Relaxed structures from a DFT study of Cl on Se's site in ZnSe (F-43m)

They can include metastable forms and reference structures, such as a clean host or a free molecule. Learned potentials proposed many of the starting structures, and made any amorphous part.

A periodic cell (ClSe127Zn128, charge +1), relaxed in HSE06:
256
Lattice="-11.4021 11.4021 11.4021 11.4021 -11.4021 11.4021 11.4021 11.4021 -11.4021" pbc="T T T"
Zn 8.661 11.292 -8.442
Se 9.974 7.128 -7.129
Zn 11.403 5.699 -5.7
Zn 8.556 8.542 -5.692
Zn 5.703 11.405 -5.671
Zn 8.548 14.25 -5.672
Se 4.274 4.275 -4.275
Se 9.976 4.277 -4.277
Se 15.676 4.277 -4.278
Se 7.123 7.127 -4.277
Se 12.826 7.127 -4.276
Se 4.274 9.976 -4.274
Se 9.974 9.979 -4.278
Se 7.126 12.828 -4.263
Se 4.277 15.676 -4.278
Zn 5.703 2.851 -2.852
Zn 2.852 5.703 -2.852
Zn 8.552 5.701 -2.85
Zn 14.25 5.703 -2.852
Zn 5.701 8.55 -2.845
Zn 11.403 8.55 -2.849
Zn 2.848 11.403 -2.845
Zn 8.556 11.398 -2.837
Zn 5.695 14.258 -2.837
Zn 2.849 17.104 -2.849
Se 9.973 1.426 -1.427
Se 15.677 1.443 -1.425
Se 1.424 4.274 -1.423
Se 7.126 4.277 -1.427
Se 12.824 4.277 -1.427
Se 18.51 4.275 -1.425
Se 4.274 7.125 -1.425
Se 9.975 7.128 -1.427
Se 1.424 9.976 -1.425
Se 7.125 9.976 -1.423
Se 4.274 12.827 -1.422
Se 1.426 15.677 -1.427
Zn 0.03 0.003 0.003
Zn 5.704 -0.001 -0.001
Zn 14.221 2.848 0.003
Zn 2.864 2.855 -0.005
Zn 8.548 2.851 0
Zn 0.009 5.71 -0.005
Zn 5.703 5.702 -0.001
Zn 11.396 5.703 0.001
Zn 2.851 8.552 -0.001
Zn 8.551 8.551 0.003
Zn 0.001 11.405 -0.001
Zn 5.7 11.402 0.003
Zn 2.849 14.253 0.003
Zn 0.001 17.098 0.001
Se 4.278 -1.427 1.425
Se 9.973 -1.427 1.426
Se 15.677 -1.425 1.443
Se 1.438 1.425 1.425
Se 7.126 1.425 1.425
Se 12.813 1.425 1.425
Cl 18.526 1.427 1.424
Se -1.426 4.275 1.443
Se 4.278 4.277 1.426
Se 9.973 4.278 1.425
Se 15.678 4.275 1.407
Se 1.424 7.125 1.428
Se 7.126 7.126 1.425
Se 12.828 7.125 1.423
Se -1.424 9.98 1.426
Se 4.274 9.976 1.425
Se 9.977 9.976 1.425
Se 1.425 12.827 1.425
Se 7.126 12.827 1.425
Se -1.424 15.675 1.424
Se 4.274 15.679 1.425
Se 1.424 18.529 1.423
Zn 14.222 0.004 2.848
Zn 0.029 2.848 2.847
Zn 0.001 8.557 2.85
Zn 5.7 8.551 2.848
Zn 2.849 11.401 2.848
Zn 8.551 11.402 2.848
Zn 5.7 14.253 2.848
Zn 5.703 -2.851 2.851
Zn 2.864 -0.004 2.855
Zn 8.548 0 2.851
Zn 5.704 2.851 2.851
Zn 11.388 2.855 2.855
Zn 2.856 5.703 2.85
Zn 8.548 5.703 2.851
Zn 14.243 5.71 2.855
Zn 11.401 8.552 2.852
Zn -2.851 11.405 2.851
Zn 0 14.25 2.851
Zn -2.846 17.089 2.855
Zn 2.851 17.103 2.852
Zn 0.01 19.944 2.856
Zn 16.996 2.958 2.957
Se 4.274 -4.275 4.276
Se 9.976 -4.277 4.277
Se 15.676 -4.278 4.277
Se 1.424 -1.423 4.274
Se 7.126 -1.426 4.277
Se 12.825 -1.427 4.277
Se 18.51 -1.425 4.275
Se -1.426 1.443 4.275
Se 4.278 1.426 4.277
Se 9.973 1.425 4.278
Se 15.678 1.408 4.275
Se -4.259 4.275 4.275
Se 1.427 4.277 4.277
Se 7.126 4.277 4.278
Se 12.828 4.274 4.274
Se -1.425 7.128 4.277
Se 4.276 7.128 4.277
Se 9.977 7.126 4.276
Se -4.276 9.979 4.277
Se 1.426 9.977 4.277
Se 7.126 9.975 4.273
Se -1.425 12.827 4.277
Se 4.274 12.828 4.273
Se -4.277 15.675 4.277
Se 1.423 15.679 4.275
Zn 11.403 -5.7 5.7
Zn 2.852 -2.852 5.703
Zn 14.251 -2.852 5.702
Zn 8.552 -2.85 5.701
Zn 0.01 -0.006 5.711
Zn 5.703 0 5.702
Zn 11.396 0.001 5.703
Zn 2.856 2.85 5.703
Zn 8.548 2.851 5.703
Zn 14.243 2.856 5.71
Zn -5.707 5.711 5.71
Zn 0.001 5.702 5.702
Zn 5.7 5.701 5.701
Zn 11.4 5.702 5.703
Zn -2.852 8.557 5.703
Zn 2.849 8.55 5.7
Zn 8.55 8.55 5.696
Zn -5.702 11.405 5.702
Zn -0.001 11.401 5.7
Zn 5.696 11.397 5.688
Zn -2.851 14.25 5.702
Zn 2.848 14.252 5.696
Zn -5.701 17.098 5.703
Se 9.974 -7.128 7.128
Se 7.123 -4.277 7.128
Se 12.826 -4.276 7.127
Se 4.274 -1.424 7.125
Se 9.975 -1.427 7.128
Se 1.424 1.428 7.125
Se 7.126 1.425 7.127
Se 12.828 1.423 7.125
Se -1.425 4.277 7.128
Se 4.276 4.277 7.128
Se 9.977 4.275 7.126
Se -4.274 7.125 7.125
Se 1.425 7.127 7.127
Se 7.128 7.128 7.128
Se 12.827 7.126 7.126
Se -7.126 9.975 7.125
Se -1.425 9.977 7.127
Se 4.277 9.979 7.128
Se 9.977 9.976 7.125
Se -4.276 12.827 7.126
Se 1.425 12.83 7.127
Se 7.126 12.828 7.114
Zn 8.556 -5.692 8.542
Zn 5.695 8.542 8.543
Zn -8.547 11.403 8.55
Zn 2.84 11.397 8.542
Zn 8.548 11.406 8.523
Zn 5.702 14.249 8.522
Zn -0.006 14.252 8.55
Zn 5.701 -2.845 8.55
Zn 11.403 -2.849 8.55
Zn 2.85 -0.001 8.552
Zn 8.551 0.002 8.551
Zn 0.001 2.85 8.557
Zn 5.7 2.848 8.551
Zn 11.401 2.851 8.552
Zn -2.852 5.703 8.557
Zn 2.848 5.7 8.55
Zn 8.55 5.696 8.55
Zn -5.702 8.552 8.552
Zn -0.002 8.55 8.551
Zn 11.403 8.55 8.551
Zn -2.854 11.401 8.55
Se 4.274 -4.274 9.975
Se 9.974 -4.277 9.979
Se 1.423 -1.424 9.976
Se 7.125 -1.423 9.976
Se -1.425 1.426 9.98
Se 4.274 1.425 9.976
Se 9.978 1.425 9.975
Se -4.276 4.277 9.98
Se 1.426 4.277 9.977
Se 7.126 4.273 9.976
Se -7.126 7.125 9.975
Se -1.425 7.127 9.977
Se 4.277 7.128 9.979
Se 9.977 7.125 9.976
Se -9.975 9.976 9.976
Se -4.276 9.975 9.975
Se 1.426 9.979 9.979
Se 7.143 9.978 9.978
Se -7.124 12.827 9.975
Se 9.976 12.81 9.978
Zn 8.657 -8.444 11.295
Zn 5.591 11.295 11.295
Zn 5.703 -5.672 11.404
Zn 2.848 -2.845 11.403
Zn 8.556 -2.837 11.397
Zn 0 0 11.405
Zn 5.7 0.003 11.402
Zn 2.849 2.848 11.401
Zn 8.551 2.847 11.402
Zn -2.851 2.851 11.405
Zn -5.702 5.702 11.405
Zn -0.001 5.7 11.401
Zn 5.696 5.688 11.398
Zn -8.546 8.55 11.403
Zn 2.84 8.542 11.397
Zn 8.548 8.522 11.405
Zn -2.854 8.55 11.402
Zn -0.015 11.397 11.397
Se 7.125 -4.263 12.827
Se 4.273 -1.422 12.827
Se 1.424 1.425 12.828
Se 7.126 1.425 12.828
Se -1.425 4.277 12.827
Se 4.274 4.273 12.828
Se -4.277 7.126 12.828
Se 1.426 7.127 12.83
Se 7.126 7.113 12.828
Se 9.977 9.977 12.81
Zn 5.703 8.522 14.249
Zn 8.547 -5.671 14.25
Zn 5.695 -2.837 14.257
Zn 2.849 0.003 14.253
Zn 5.7 2.847 14.253
Zn 0 2.851 14.25
Zn -2.851 5.702 14.25
Zn 2.848 5.695 14.252
Zn -0.006 8.55 14.252
Se 4.277 -4.277 15.676
Se 1.426 -1.427 15.678
Se -1.425 1.424 15.675
Se 4.274 1.425 15.679
Se -4.277 4.277 15.675
Se 1.423 4.275 15.679
Zn 2.848 -2.849 17.105
Zn 0.001 0.001 17.098
Zn -2.847 2.855 17.09
Zn 2.85 2.851 17.103
Zn -5.701 5.703 17.098
Se 1.424 1.423 18.53
Zn 0.009 2.856 19.945

A periodic cell (ClSe127Zn128, charge +1), relaxed in DD-r2SCAN (15.6% exact exchange):
256
Lattice="-11.328 11.328 11.328 11.328 -11.328 11.328 11.328 11.328 -11.328" pbc="T T T"
Zn 8.599 11.224 -8.392
Se 9.909 7.082 -7.082
Zn 11.328 5.663 -5.663
Zn 8.5 8.488 -5.656
Zn 5.666 11.33 -5.633
Zn 8.493 14.158 -5.633
Se 9.909 9.915 -4.25
Se 4.25 15.573 -4.25
Se 4.246 4.247 -4.246
Se 9.911 4.25 -4.249
Se 15.574 4.25 -4.25
Se 7.077 7.082 -4.25
Se 12.742 7.081 -4.249
Se 4.246 9.91 -4.245
Se 7.079 12.744 -4.235
Zn 5.666 2.833 -2.833
Zn 11.322 2.832 -2.834
Zn 2.832 5.665 -2.832
Zn 8.496 5.664 -2.832
Zn 14.157 5.666 -2.834
Zn 5.664 8.494 -2.826
Zn 11.328 8.495 -2.831
Zn 2.829 11.328 -2.826
Zn 8.5 11.323 -2.818
Zn 5.659 14.165 -2.818
Zn 2.831 16.993 -2.831
Se 4.25 1.415 -1.417
Se 9.909 1.417 -1.417
Se 15.578 1.435 -1.413
Se 1.413 4.245 -1.413
Se 7.079 4.25 -1.417
Se 12.741 4.25 -1.417
Se 18.389 4.246 -1.413
Se 4.246 7.079 -1.415
Se 9.911 7.082 -1.417
Se 1.414 9.91 -1.415
Se 7.078 9.91 -1.413
Se 4.246 12.743 -1.413
Se 1.417 15.575 -1.417
Zn 0.03 0.003 0.003
Zn 5.667 -0.001 0
Zn 2.845 2.837 -0.004
Zn 8.492 2.833 0
Zn 14.129 2.83 0.003
Zn 0.007 5.672 -0.004
Zn 5.666 5.665 0
Zn 11.322 5.666 0.001
Zn 2.831 8.496 0
Zn 8.496 8.495 0.003
Zn 0 11.331 0
Zn 5.663 11.327 0.004
Zn 2.83 14.161 0.003
Zn 0.001 16.986 0.001
Se 4.25 -1.417 1.415
Se 9.909 -1.418 1.417
Se 15.578 -1.413 1.435
Se 1.429 1.416 1.416
Se 7.079 1.416 1.416
Se 12.731 1.416 1.416
Cl 18.407 1.416 1.416
Se -1.419 4.245 1.435
Se 4.25 4.25 1.417
Se 9.909 4.25 1.415
Se 15.578 4.246 1.398
Se 1.413 7.078 1.419
Se 7.079 7.08 1.416
Se 12.745 7.078 1.414
Se -1.415 9.915 1.417
Se 4.246 9.91 1.416
Se 9.913 9.91 1.416
Se 1.415 12.744 1.416
Se 7.079 12.744 1.416
Se -1.415 15.573 1.415
Se 4.246 15.578 1.416
Se 1.414 18.41 1.414
Zn 5.666 -2.833 2.833
Zn 11.322 -2.834 2.832
Zn 2.845 -0.005 2.837
Zn 8.492 -0.001 2.833
Zn 14.129 0.002 2.83
Zn 0.03 2.83 2.83
Zn 5.667 2.833 2.833
Zn 11.314 2.837 2.837
Zn 2.837 5.666 2.832
Zn 8.493 5.665 2.833
Zn 14.152 5.671 2.837
Zn 0.001 8.502 2.832
Zn 5.663 8.495 2.83
Zn 11.328 8.496 2.833
Zn -2.832 11.331 2.833
Zn 2.83 11.327 2.83
Zn 8.496 11.327 2.829
Zn 0.001 14.157 2.833
Zn 5.663 14.161 2.829
Zn -2.828 16.978 2.837
Zn 2.831 16.992 2.833
Zn 0.007 19.816 2.837
Zn 16.89 2.934 2.934
Se 4.246 -4.246 4.247
Se 1.413 -1.413 4.246
Se 7.079 -1.418 4.25
Se 18.389 -1.414 4.246
Se -1.419 1.435 4.246
Se 4.25 1.417 4.25
Se 9.909 1.415 4.25
Se 15.578 1.398 4.246
Se -4.23 4.245 4.246
Se 12.746 4.245 4.246
Se 9.913 7.079 4.248
Se -4.248 9.915 4.25
Se 7.08 9.91 4.246
Se -1.415 12.744 4.25
Se 4.246 12.745 4.246
Se -4.249 15.573 4.25
Se 1.414 15.578 4.248
Se 15.574 -4.25 4.25
Se 9.911 -4.249 4.25
Se 12.741 -1.418 4.25
Se 1.418 4.25 4.25
Se 7.079 4.25 4.25
Se -1.415 7.082 4.25
Se 4.248 7.082 4.25
Se 1.417 9.913 4.25
Zn 11.328 -5.663 5.663
Zn 2.832 -2.833 5.665
Zn 8.496 -2.832 5.664
Zn 14.157 -2.834 5.666
Zn 0.007 -0.004 5.672
Zn 5.666 -0.001 5.665
Zn 11.322 0 5.666
Zn 2.837 2.832 5.666
Zn 8.493 2.833 5.665
Zn 14.152 2.836 5.672
Zn -5.669 5.671 5.672
Zn 0.001 5.666 5.666
Zn 5.663 5.664 5.665
Zn 11.326 5.665 5.665
Zn -2.833 8.502 5.666
Zn 2.831 8.495 5.663
Zn 8.495 8.494 5.659
Zn -5.665 11.331 5.665
Zn 0 11.328 5.665
Zn 5.659 11.323 5.651
Zn -2.832 14.157 5.665
Zn 2.829 14.16 5.659
Zn -5.664 16.986 5.666
Se 9.909 -7.083 7.083
Se 7.077 -4.25 7.082
Se 12.742 -4.249 7.081
Se 4.246 -1.415 7.079
Se 9.911 -1.418 7.082
Se 1.413 1.419 7.078
Se 7.079 1.416 7.08
Se 12.745 1.413 7.078
Se -1.415 4.25 7.083
Se 4.248 4.25 7.082
Se 9.913 4.247 7.079
Se -4.246 7.078 7.078
Se 1.416 7.081 7.081
Se 7.082 7.082 7.082
Se 12.744 7.079 7.079
Se -7.08 9.91 7.079
Se -1.415 9.913 7.082
Se 4.25 9.915 7.083
Se 9.913 9.91 7.078
Se -4.249 12.744 7.08
Se 1.417 12.747 7.082
Se 7.079 12.744 7.068
Zn 8.5 -5.656 8.489
Zn 5.664 -2.826 8.494
Zn 11.328 -2.831 8.496
Zn 2.831 0 8.496
Zn 8.496 0.003 8.495
Zn 0.001 2.832 8.502
Zn 5.663 2.829 8.495
Zn 11.328 2.832 8.496
Zn -2.833 5.666 8.502
Zn 2.831 5.663 8.496
Zn 8.495 5.658 8.494
Zn -5.665 8.496 8.496
Zn -0.002 8.495 8.496
Zn 5.659 8.489 8.489
Zn 11.329 8.494 8.494
Zn -8.491 11.328 8.494
Zn -2.835 11.327 8.495
Zn 2.824 11.324 8.489
Zn 8.493 11.33 8.466
Zn 5.666 14.158 8.466
Se 9.909 -4.25 9.915
Se 4.246 -4.246 9.91
Se 1.414 -1.415 9.911
Se 7.078 -1.413 9.911
Se -1.415 1.417 9.915
Se 4.246 1.416 9.911
Se 9.913 1.416 9.911
Se -4.248 4.25 9.915
Se 1.417 4.25 9.913
Se 7.08 4.245 9.911
Se -7.08 7.079 9.91
Se -1.415 7.081 9.913
Se 4.25 7.082 9.915
Se 9.913 7.078 9.91
Se -9.91 9.91 9.91
Se -4.249 9.91 9.911
Se 1.418 9.915 9.915
Se 7.098 9.915 9.915
Se 9.909 12.726 9.915
Zn 8.597 -8.394 11.226
Zn 5.561 11.226 11.226
Zn 5.666 -5.634 11.331
Zn 2.829 -2.826 11.329
Zn 8.5 -2.819 11.324
Zn 0 -0.001 11.331
Zn 5.663 0.003 11.328
Zn -2.832 2.833 11.332
Zn 2.83 2.829 11.328
Zn 8.496 2.829 11.328
Zn -5.665 5.665 11.331
Zn 0 5.664 11.328
Zn 5.659 5.65 11.324
Zn -8.491 8.494 11.329
Zn -2.835 8.495 11.328
Zn 2.824 8.488 11.324
Zn 8.493 8.466 11.331
Zn -0.014 11.323 11.324
Se 7.079 -4.235 12.744
Se 4.246 -1.413 12.743
Se 1.415 1.416 12.744
Se 7.079 1.416 12.744
Se -1.415 4.25 12.744
Se 4.246 4.245 12.745
Se -4.249 7.08 12.744
Se 1.417 7.082 12.747
Se 7.079 7.067 12.744
Se 9.909 9.914 12.726
Zn 8.493 -5.634 14.158
Zn 5.659 -2.819 14.165
Zn 2.83 0.003 14.161
Zn 0 2.833 14.158
Zn 5.663 2.829 14.161
Zn -2.832 5.665 14.158
Zn 2.829 5.658 14.16
Zn 5.666 8.466 14.158
Se 4.25 -4.25 15.574
Se 1.417 -1.418 15.576
Se -1.415 1.415 15.574
Se 4.246 1.416 15.578
Se -4.25 4.25 15.573
Se 1.414 4.247 15.578
Zn 2.831 -2.831 16.993
Zn 0.001 0 16.987
Zn -2.828 2.837 16.979
Zn 2.831 2.832 16.992
Zn -5.664 5.666 16.987
Se 1.413 1.413 18.41
Zn 0.007 2.836 19.817

A periodic cell (ClSe127Zn128, charge +1), relaxed in r2SCAN:
256
Lattice="-11.3332 11.3332 11.3332 11.3332 -11.3332 11.3332 11.3332 11.3332 -11.3332" pbc="T T T"
Zn 8.603 11.229 -8.395
Se 9.913 7.085 -7.085
Zn 11.333 5.666 -5.665
Zn 8.504 8.493 -5.659
Zn 5.668 11.336 -5.636
Zn 8.497 14.164 -5.636
Se 9.915 4.252 -4.251
Se 15.581 4.252 -4.252
Se 7.08 7.085 -4.252
Se 12.748 7.084 -4.25
Se 9.913 9.919 -4.252
Se 4.252 15.581 -4.252
Se 4.248 4.249 -4.248
Se 4.247 9.915 -4.247
Se 7.083 12.75 -4.236
Zn 5.669 2.834 -2.834
Zn 11.327 2.833 -2.835
Zn 2.834 5.667 -2.834
Zn 8.5 5.667 -2.833
Zn 14.164 5.669 -2.835
Zn 5.667 8.498 -2.827
Zn 11.333 8.499 -2.832
Zn 2.831 11.334 -2.827
Zn 8.504 11.328 -2.819
Zn 5.661 14.171 -2.819
Zn 2.832 17.001 -2.832
Se 4.252 1.416 -1.418
Se 9.913 1.418 -1.418
Se 15.584 1.436 -1.414
Se 1.414 4.247 -1.414
Se 18.397 4.248 -1.414
Se 7.083 4.252 -1.418
Se 12.747 4.252 -1.418
Se 4.248 7.082 -1.416
Se 9.915 7.085 -1.418
Se 1.415 9.915 -1.416
Se 7.082 9.915 -1.413
Se 4.248 12.749 -1.413
Se 1.418 15.582 -1.418
Zn 0.03 0.003 0.003
Zn 5.669 -0.001 0
Zn 2.846 2.838 -0.004
Zn 8.496 2.834 0
Zn 14.135 2.831 0.003
Zn 0.006 5.674 -0.004
Zn 5.669 5.668 0
Zn 11.327 5.669 0.001
Zn 2.832 8.5 0
Zn 8.5 8.499 0.003
Zn 0.001 11.336 0
Zn 5.665 11.333 0.004
Zn 2.832 14.167 0.003
Zn 0.001 16.994 0.001
Se 4.252 -1.418 1.416
Se 9.913 -1.418 1.418
Se 15.585 -1.415 1.436
Se 1.43 1.417 1.417
Se 7.083 1.417 1.417
Se 12.736 1.417 1.417
Cl 18.415 1.417 1.417
Se -1.419 4.248 1.436
Se 15.585 4.248 1.398
Se 4.252 4.252 1.418
Se 9.913 4.252 1.416
Se 1.414 7.081 1.42
Se 7.083 7.083 1.417
Se 12.751 7.081 1.415
Se -1.416 9.92 1.418
Se 4.248 9.915 1.417
Se 9.918 9.915 1.417
Se 1.416 12.75 1.417
Se 7.083 12.75 1.417
Se -1.416 15.58 1.416
Se 4.248 15.585 1.417
Se 1.414 18.418 1.414
Zn 5.669 -2.834 2.834
Zn 11.327 -2.835 2.833
Zn 2.846 -0.005 2.838
Zn 8.496 -0.001 2.834
Zn 14.135 0.003 2.831
Zn 0.03 2.831 2.831
Zn 5.669 2.834 2.834
Zn 11.319 2.838 2.838
Zn 2.838 5.669 2.833
Zn 8.497 5.668 2.834
Zn 14.159 5.674 2.838
Zn 0.001 8.506 2.833
Zn 5.665 8.499 2.831
Zn 11.333 8.5 2.834
Zn -2.833 11.336 2.834
Zn 2.832 11.332 2.831
Zn 8.5 11.333 2.83
Zn 0.001 14.164 2.834
Zn 5.665 14.167 2.83
Zn -2.829 16.986 2.838
Zn 2.833 17 2.834
Zn 0.007 19.826 2.838
Zn 16.897 2.935 2.935
Se 4.248 -4.248 4.25
Se 1.414 -1.414 4.248
Se 18.397 -1.415 4.248
Se -1.419 1.436 4.248
Se 15.585 1.398 4.248
Se -4.232 4.248 4.248
Se 12.751 4.248 4.248
Se 9.918 7.082 4.25
Se 7.084 9.915 4.247
Se 4.248 12.751 4.247
Se 1.415 15.585 4.25
Se 9.915 -4.251 4.252
Se 15.581 -4.252 4.252
Se 7.083 -1.418 4.252
Se 12.747 -1.419 4.252
Se 4.252 1.418 4.252
Se 9.913 1.416 4.252
Se 1.419 4.252 4.252
Se 7.083 4.252 4.252
Se -1.415 7.086 4.252
Se 4.25 7.085 4.252
Se -4.25 9.92 4.252
Se 1.418 9.917 4.252
Se -1.415 12.75 4.252
Se -4.251 15.58 4.252
Zn 11.333 -5.666 5.666
Zn 2.834 -2.834 5.668
Zn 8.5 -2.834 5.667
Zn 14.164 -2.835 5.669
Zn 0.007 -0.004 5.674
Zn 5.669 -0.001 5.668
Zn 11.327 0.001 5.669
Zn 2.838 2.833 5.669
Zn 8.497 2.834 5.668
Zn 14.159 2.838 5.674
Zn -5.672 5.674 5.674
Zn 0.001 5.669 5.669
Zn 5.666 5.667 5.667
Zn 11.332 5.667 5.668
Zn -2.834 8.505 5.669
Zn 2.832 8.499 5.666
Zn 8.499 8.498 5.661
Zn -5.668 11.336 5.668
Zn 0 11.333 5.667
Zn 5.661 11.328 5.653
Zn -2.833 14.164 5.668
Zn 2.831 14.166 5.661
Zn -5.667 16.994 5.669
Se 9.913 -7.086 7.086
Se 7.08 -4.252 7.086
Se 12.748 -4.251 7.084
Se 4.248 -1.416 7.082
Se 9.915 -1.418 7.085
Se 1.414 1.419 7.082
Se 7.083 1.417 7.084
Se 12.751 1.414 7.081
Se 9.918 4.249 7.082
Se -1.415 4.252 7.086
Se 4.25 4.252 7.085
Se -4.248 7.081 7.081
Se 1.417 7.084 7.084
Se 7.085 7.085 7.086
Se 12.75 7.082 7.083
Se -7.083 9.915 7.082
Se -1.416 9.917 7.085
Se 4.252 9.919 7.086
Se 9.918 9.915 7.081
Se -4.25 12.75 7.084
Se 7.083 12.75 7.07
Se 1.418 12.752 7.086
Zn 11.34 -8.495 8.493
Zn 8.504 -5.659 8.493
Zn 5.667 -2.828 8.498
Zn 11.333 -2.832 8.499
Zn 2.833 0 8.5
Zn 8.5 0.003 8.499
Zn 0.001 2.833 8.506
Zn 5.665 2.831 8.499
Zn 11.333 2.834 8.5
Zn -2.834 5.669 8.506
Zn 2.832 5.666 8.499
Zn 8.499 5.661 8.498
Zn -5.668 8.5 8.5
Zn -0.002 8.499 8.499
Zn 5.662 8.493 8.493
Zn 11.334 8.498 8.498
Zn -8.495 11.334 8.498
Zn -2.836 11.332 8.499
Zn 2.826 11.329 8.493
Zn 8.497 11.336 8.47
Zn 5.669 14.164 8.47
Se 9.913 -4.252 9.919
Se 4.247 -4.247 9.915
Se 1.415 -1.416 9.915
Se 7.082 -1.414 9.915
Se -1.416 1.418 9.92
Se 4.248 1.417 9.915
Se 9.918 1.417 9.915
Se 7.084 4.247 9.915
Se -4.25 4.252 9.92
Se 1.418 4.252 9.918
Se -7.083 7.082 9.915
Se -1.416 7.085 9.918
Se 4.252 7.085 9.919
Se 9.918 7.081 9.915
Se -9.914 9.915 9.915
Se -4.251 9.915 9.915
Se 1.418 9.919 9.919
Se 7.102 9.919 9.919
Se 9.914 12.731 9.919
Zn 8.601 -8.397 11.231
Zn 5.563 11.231 11.231
Zn 5.668 -5.636 11.336
Zn 2.831 -2.828 11.334
Zn 8.504 -2.82 11.329
Zn 0.001 -0.001 11.336
Zn 5.665 0.003 11.333
Zn -2.833 2.834 11.337
Zn 2.832 2.831 11.333
Zn 8.5 2.83 11.333
Zn -5.668 5.668 11.336
Zn 0 5.667 11.333
Zn 5.661 5.653 11.329
Zn -8.495 8.498 11.334
Zn -2.836 8.499 11.333
Zn 2.826 8.493 11.329
Zn 8.497 8.469 11.336
Zn -0.014 11.328 11.329
Se 4.248 -1.414 12.749
Se 9.914 9.918 12.731
Se 7.083 -4.237 12.75
Se 1.416 1.417 12.75
Se 7.083 1.417 12.75
Se 4.248 4.247 12.751
Se -1.415 4.252 12.75
Se -4.25 7.083 12.75
Se 1.418 7.085 12.753
Se 7.083 7.07 12.75
Zn 8.497 -5.636 14.164
Zn 5.661 -2.82 14.172
Zn 2.832 0.003 14.168
Zn 0.001 2.834 14.164
Zn 5.665 2.83 14.167
Zn -2.833 5.668 14.164
Zn 2.831 5.661 14.166
Zn 5.668 8.469 14.164
Se 4.252 -4.252 15.581
Se 1.418 -1.418 15.583
Se -1.416 1.416 15.58
Se 4.248 1.417 15.585
Se 1.415 4.249 15.585
Se -4.251 4.252 15.58
Zn 2.832 -2.832 17.001
Zn 0.001 0.001 16.994
Zn -2.829 2.838 16.987
Zn 2.832 2.834 17
Zn -5.666 5.669 16.994
Se 1.414 1.414 18.419
